Computed values

reaction intermediate of IrCl(CO)<sub>2</sub> + H<sub>2</sub> → IrH<sub>2</sub>Cl(CO)<sub>2</sub> (oxidative addition, gas phase), total spin 0, having both the existing and the new bonds | ωB97M-V//ωB97X-D3(BJ) (remark: not checked against measurements) | enthalpy at 298 K relative to the separated reactants: -47.5 kJ/mol
NiSi2 in Fm-3m, free-standing 3.05 nm thick (110) film, 16 atomic layers, 300 K, current along [001] | PBEsol on rescaled r2SCAN geometries (remark: not checked against measurements) | ballistic conductance per width (Fermi level shifted by -0.2 eV): 17.8 G₀/nm | ballistic conductance per width (Fermi level shifted by -0.1 eV): 18.5 G₀/nm | ballistic conductance per width (Fermi level shifted by +0.1 eV): 21.1 G₀/nm | ballistic conductance per width (Fermi level shifted by +0.2 eV): 23.4 G₀/nm
rutile TiO2 with 1 Al for Ti and 1 Ta for Ti in 8 formula units, lowest arrangement found, (101) film clamped to the lattice of RuO2, space group P1 | LDA (remark: not checked against measurements; for one orientation of the dopants) | strain energy relative to the stress-free cell: 15.9 meV per formula unit | mean in-plane stress (positive if tensile): -5.4 GPa | strain imposed on the film's plane through the basal lattice constant (positive if tensile): -2.65 % | strain imposed on the film's plane through lattice constant c (positive if tensile): 5.07 %
zinc-blende InP in F-43m, interstitial Al, charge +3, no free-carrier scattering, 1e20 defects/cm³ | r2SCAN + T-matrix and Boltzmann transport (remark: this method missed its lab check on dopants that give free carriers; the defect's scattering is probably a little low) | lattice thermal conductivity at 300 K (free paths limited by boundaries to 20 nm): 3.23 W/(m K) | lattice thermal conductivity at 300 K (free paths limited by boundaries to 100 nm): 6.33 W/(m K) | lattice thermal conductivity at 300 K (free paths limited by boundaries to 1000 nm): 12.7 W/(m K)
diamond-cubic Ge in Fd-3m, S on Ge's site next to interstitial O, at the measured lattice, charge 0, C1 symmetry, local vibrational mode: the 4th highest of 4 | r²SCAN | share of the mode's kinetic energy (on the defect's S): 0.40 | share of the mode's kinetic energy (on a Ge 1.75 Å from the defect's O): 0.24 | share of the mode's kinetic energy (on a nearby Ge, the higher in share of 2 such): 0.08 | share of the mode's kinetic energy (on a nearby Ge, the lower in share of 2 such): 0.07 | share of the mode's kinetic energy (on a Ge 2.32 Å from the defect's S): 0.07 | angle of the motion from a ⟨110⟩ direction (for the defect's S): 20 degrees
Li + Lu system (two neutral atoms in free space), unrestricted formalism, lowest electronic state obtained | scalar-relativistic LDA (remark: unlike r2SCAN's) | net number of unpaired spins (0.125 Å apart): 4 | net number of unpaired spins (0.35 Å apart): 2
WCl5 adsorbed on bare CoSi2(111), ending in a Si-Co-Si trilayer, coverage 0.91 per nm², intact | r2SCAN+rVV10 (remark: at best metastable, as a reacted form is lower in r2SCAN+rVV10) | deformation energy of the surface: 0.34 eV | deformation energy of the adsorbate: 2.62 eV | interaction energy of the deformed adsorbate and surface: -5.37 eV | nonlocal dispersion term of the adsorption energy: -0.73 eV | zero-point energy change on adsorption: 0.02 eV | highest harmonic wavenumber of the adsorbate: 439 cm-1
RuCl4* dissociation to RuCl3* + Cl* at the (0001) surface of ruthenium | rev-vdW-DF2 (remark: this method puts whole depositions too far uphill) | reaction energy (each species adsorbed separately): -0.07 eV
a 4-layer stack of BN in Ab Bc Ca Bc stacking, sites lettered from the bottom, anions in capitals | rev-vdW-DF2 (remark: not checked against measurements) | mean electrostatic potential at layer 2's atoms minus layer 1's (from the bottom): 162.6 mV | mean electrostatic potential at layer 3's atoms minus layer 2's (from the bottom): 135.3 mV | mean electrostatic potential at layer 4's atoms minus layer 3's (from the bottom): -156.6 mV
gas-phase dissociation GaMe2(dmae) → GaMe2 + dmae, dmae: 2-dimethylaminoethoxo | B2GP-PLYP-D3(BJ)//ωB97X-D3(BJ) (remark: not checked against measurements) | bond dissociation energy at 0 K: 4.92 eV
clean TiSi<sub>2</sub>(001) with the C54 structure, tetrakis(dimethylamido)hafnium adsorbed on a full inhibitor layer of 3-hexyne (bound by hexyne → C6H9* + H*; 2.6 per nm²), surface cell area 1.57 nm², p = 10 Pa | transition-state theory on r2SCAN+rVV10 (remark: not checked against measurements; the slab has a lower form; with estimated vibrations) | log10 of the equilibrium fractional coverage by the intact molecule, ignoring reactions (250 °C): -9.6
elemental silicon-I, interstitial magnesium, defect charge of +2 | HSE | on-site force constant of Mg (in any direction): 8.7 eV/Å²